Calculated properties

* F-doped Σ7 (321)[-111] symmetric tilt grain boundary in fcc Cu, one impurity atom per 0.96 nm²: r2SCAN meta-GGA (remark: only its sign was checked against measurements) change in ideal work of separation per segregant atom, Rice-Wang thermodynamic model, segregant remaining at its as-fractured site (negative if embrittling) -1.62 eV, areal change in separation energy caused by the solute, with no solute rearrangement to other sites on the fracture surface -0.27 J/m^2